We ran hybrid DFT (HSE06) on the O interstitial at SiO2/polar Al0.25Ga0.75N interfaces (2.4 Å into the Al0.25Ga0.75N from interface 2, the N face, (000-1), of Al0.25Ga0.75N against SiO2, bonded to 2 Al + 2 Ga at charge +2, bonded to 2 Al + 1 Ga at charge -2) (remark: one site in one model; a metastable level; this method missed its lab check; includes rebonding) and found that its optical (vertical) defect level for charge -1 → 0, referenced to the valence band edge of Al0.25Ga0.75N is 0.36 eV, its E_relax after vertical transition (-1 → 0) is 2.63 eV and its offset ΔQ of the potential energy minima in the configuration coordinate diagram, 0/-1 is 10.6 amu^½ Å.